Calculated properties

r2SCAN+rVV10 gives the reaction SiH3CH3(g) → SiH2CH3* + H* (dissociative adsorption; SiH2CH3 goes to the Ge atom and H to the Si atom) at two neighbouring rebonded atoms at a step's foot (bare Si and bare Ge) on otherwise H-terminated Si(001)-(2×1) with rebonded SB steps (surface cell area 4.73 nm²) a Si-Ge internuclear distance across the new bond in the optimized product structure of 2.38 Å and a H-Si internuclear distance across the new bond in the optimized product structure of 1.49 Å.
r2SCAN+rVV10 predicts that the reaction SiH2Cl2(g) + H* → SiH2Cl* + HCl(g) (exchange with a surface group; the two bonds swap partners) at a surface Ge atom on hydrogen-covered germanium (111) surface (surface cell area 1.25 nm²) has a Si-Ge internuclear distance across the new bond in the optimized product structure of 2.37 Å.